Computed values

With r2SCAN+rVV10, we obtain for a top Zn atom (originally bonded to 3 O) carrying 2 Cl and 1 NH3 (the surface has 2 H on its O atoms) on bare wurtzite ZnO(10-10) (1.34 nm² cell) (remark: a state may be metastable) a Bader charge of the Zn atom of 1.22 e, a total Bader charge of the ligands of -1.16 e, a displacement of the Zn atom away from the surface of 2.16 Å, a shortest bond length between the Zn atom and the surface of 1.93 Å and a number of unbroken bonds between the Zn atom and the surface of 1.